First-principles data

When ZrYF7 (P42nm) is calculated with r²SCAN, the density is 3.73 g/cm³, the energy above competing phases is 33 meV/atom and the cohesive energy is 5.98 eV/atom.